Simulation summary

r2SCAN+U gives a (201̄) slab of CuMn₃F₈ (C2/m) a surface energy of 0.41 J/m2.
r2SCAN+rVV10 predicts that CrGeV₂O₆ (R3) (remark: the magnetic order is undecided) has a net moment of 0.00 μB/atom.
r2SCAN+rVV10 predicts that K3Mg3Al5Ir4O24 (P312) has a shear modulus of 29.4 GPa and a Young's modulus of 75.2 GPa.
HSE06 predicts that CuMnRhO₄ (Imma) has a calculated band gap of 0.72 eV.